Computed values

crystal, symmetry, method, remark, me* [m0]
tetragonal Cs2MgI4, I4/mmm, r²SCAN+D3(BJ)-ATM, -, 0.48
rhombohedral Ba3In4O9, R32, GGA-PBEsol, -, 0.26
tetragonal CsBaBr3, I4/mcm, DFT-LDA, -, 0.37
orthorhombic Rb2NaAgTiSe4, C222, rMS-RPBEl, -, 1.51
rhombohedral CdY2PbO6, R3, r²SCAN, -, 0.46
tetragonal AuAlSiSe4, I-4, HSE, -, 0.19
TaNbV2O10, Amm2, LDA+U, -, 1.07
Cd4ZnSTe4, R3m, HSE, -, 0.13
Sr2V2O7, C2/m, r²SCAN, doubtful, 2.33
orthorhombic GaAlTe3, Cmc21, DFT-LDA, doubtful, 0.22
monoclinic ordered In0.6Ga0.4P0.4As0.6, C2, r²SCAN+D3(BJ)+SOC, -, 0.06
rhombohedral ScAs3Se2Te4, R3m, rVV10, -, 0.11
rhombohedral Na5H4F, R-3m, r²SCAN, -, 0.51
monoclinic Li3AgBr3I, Cm, r²SCAN, -, 0.38
hexagonal Y3CuZrS7, P63mc, GGA-PBEsol, -, 0.55
trigonal Zn2OCl2, P-3m1, rVV10, -, 0.28